First-principles data

RuMo17S36 (Amm2) by HSE06+D3 -> volumetric mass density 5.33 g/cc, formation energy with respect to competing phases 50 meV per atom
Sr3Ga2O6 (I4/mmm) by r²SCAN+rVV10 -> volumetric mass density 5.59 g/cc, formation energy with respect to competing phases 3 meV per atom, atomisation energy per atom 5.35 eV atom⁻¹
FeNiSi (Pnma), no spin by r²SCAN -> volumetric mass density 7.52 g/cc, atomisation energy per atom 4.83 eV atom⁻¹, density of states at the Fermi level 0.836 per eV per atom
Ti3O (P-31c) by r²SCAN+rVV10 -> volumetric mass density 4.94 g/cc, formation energy with respect to competing phases 7 meV per atom, atomisation energy per atom 5.96 eV atom⁻¹, density of states at the Fermi level 0.52 per eV per atom
Mg4N2Se (Fd-3m) by r²SCAN+rVV10 -> volumetric mass density 3.15 g/cc, formation energy with respect to competing phases 30 meV per atom, atomisation energy per atom 3.87 eV atom⁻¹
β-Sr2SiO4 by r²SCAN -> volumetric mass density 4.54 g/cc, formation energy with respect to competing phases -59 meV per atom, atomisation energy per atom 6.10 eV atom⁻¹; vs experimental value: Sr2SiO4 (phase not stated): density = 4.506 g/cm³
Y2Sc3Ru4 (I4/mmm) by r²SCAN -> volumetric mass density 6.96 g/cc, formation energy with respect to competing phases 27 meV per atom, atomisation energy per atom 5.51 eV atom⁻¹, density of states at the Fermi level 0.57 per eV per atom
La9B3C6I5 (Pmmn) by r²SCAN -> volumetric mass density 5.90 g/cc, formation energy with respect to competing phases -12 meV per atom, atomisation energy per atom 5.56 eV atom⁻¹, density of states at the Fermi level 0.43 per eV per atom
LiGe10MoTe8Se4 (P3m1) by r²SCAN+rVV10 -> volumetric mass density 5.99 g/cc, atomisation energy per atom 3.44 eV atom⁻¹
Ca4MgTe2Se3 (Imm2) by r²SCAN -> volumetric mass density 4.10 g/cc, formation energy with respect to competing phases 48 meV per atom, atomisation energy per atom 4.17 eV atom⁻¹
PaF5 (Cmcm) by r²SCAN+rVV10 -> volumetric mass density 6.55 g/cc, formation energy with respect to competing phases 95 meV per atom, atomisation energy per atom 5.83 eV atom⁻¹; vs experimental value: PaF5 (tetragonal, I-42d): density = 6.28 g/cm³
Pt14IrMoS16 (Cm) by r²SCAN -> volumetric mass density 10.58 g/cc, formation energy with respect to competing phases 98 meV per atom, atomisation energy per atom 4.83 eV atom⁻¹
CmZn15GaGe15As24P8 (P1) by r²SCAN -> volumetric mass density 5.21 g/cc, atomisation energy per atom 3.11 eV atom⁻¹
LaTiClF6 (P4/nmm) by r²SCAN -> volumetric mass density 3.94 g/cc, formation energy with respect to competing phases 18 meV per atom, atomisation energy per atom 5.48 eV atom⁻¹
Mg2In2SeS4 (P-3m1) by r²SCAN+rVV10 -> volumetric mass density 3.91 g/cc, formation energy with respect to competing phases 55 meV per atom, atomisation energy per atom 3.78 eV atom⁻¹
BaMg(CO3)2 (R-3m) by r²SCAN -> volumetric mass density 3.86 g/cc, formation energy with respect to competing phases 2 meV per atom, atomisation energy per atom 5.93 eV atom⁻¹; vs experimental value: BaMg(CO3)2 (norsethite): density = 3.837 g/cm³
Ti2Sb3S4 (P-1) by r²SCAN+D3 -> volumetric mass density 4.59 g/cc, formation energy with respect to competing phases 23 meV per atom, density of states at the Fermi level 0.27 per eV per atom
KBa5BiZn3Ge5O21 (P21) by r²SCAN -> volumetric mass density 5.09 g/cc, formation energy with respect to competing phases 39 meV per atom, atomisation energy per atom 4.86 eV atom⁻¹
KSr4GaAs2Te3 (P42/m) by r²SCAN+rVV10 -> volumetric mass density 4.40 g/cc, formation energy with respect to competing phases 72 meV per atom, atomisation energy per atom 3.76 eV atom⁻¹
SrIr2As2 (I4/mmm) by r²SCAN+rVV10 -> volumetric mass density 10.38 g/cc, formation energy with respect to competing phases 19 meV per atom, atomisation energy per atom 5.34 eV atom⁻¹, density of states at the Fermi level 0.40 per eV per atom
Cu7S4 (P1) by r²SCAN -> volumetric mass density 5.54 g/cc, formation energy with respect to competing phases 33 meV per atom, atomisation energy per atom 3.76 eV atom⁻¹, density of states at the Fermi level 0.45 per eV per atom; vs experimental value: Cu7S4 (anilite, Pnma): density = 5.68 g/cm³ (calculated from X-ray cell)
GeAs2O7 (P-1) by r²SCAN -> volumetric mass density 4.26 g/cc, formation energy with respect to competing phases -17 meV per atom, atomisation energy per atom 4.32 eV atom⁻¹
Sr9Fe5WO21 (C2/m) by r²SCAN+U -> volumetric mass density 5.69 g/cc, formation energy with respect to competing phases 8 meV per atom, density of states at the Fermi level 0.11 per eV per atom
Ag3ZrO6 (R-3) by r²SCAN -> volumetric mass density 6.48 g/cc, formation energy with respect to competing phases 226 meV per atom, atomisation energy per atom 4.11 eV atom⁻¹, density of states at the Fermi level 0.44 per eV per atom
Ni3RhTe8 (R-3) by r²SCAN -> volumetric mass density 7.97 g/cc, formation energy with respect to competing phases 54 meV per atom, atomisation energy per atom 3.36 eV atom⁻¹, density of states at the Fermi level 0.35 per eV per atom
KGd(CO3)2 (C2/c) by r²SCAN -> volumetric mass density 3.93 g/cc, formation energy with respect to competing phases -37 meV per atom, atomisation energy per atom 6.01 eV atom⁻¹
La2Cu2Ge2NH (P-4m2) by r²SCAN -> volumetric mass density 6.59 g/cc, atomisation energy per atom 4.51 eV atom⁻¹, density of states at the Fermi level 0.34 per eV per atom
Li3La8CuNb4O24 (P-1) by r²SCAN -> volumetric mass density 6.21 g/cc, formation energy with respect to competing phases 30 meV per atom, atomisation energy per atom 6.58 eV atom⁻¹
Hf12Be4PbSi8Te4 (C2/m) by r²SCAN+rVV10 -> volumetric mass density 9.55 g/cc, formation energy with respect to competing phases 41 meV per atom, atomisation energy per atom 5.83 eV atom⁻¹, density of states at the Fermi level 0.30 per eV per atom
TaWPt (P4/nmm) by revTPSS -> volumetric mass density 19.13 g/cc, density of states at the Fermi level 0.91 per eV per atom
NaB3N (P-3m1) by r²SCAN -> volumetric mass density 2.49 g/cc, formation energy with respect to competing phases 268 meV per atom, atomisation energy per atom 5.22 eV atom⁻¹
rhombohedral BiAlO3 (R3c) by GGA-PBEsol -> volumetric mass density 8.56 g/cc, formation energy with respect to competing phases 17 meV per atom; vs experimental value: density = 8.201 g/cm³ (perovskite, from unit-cell volume)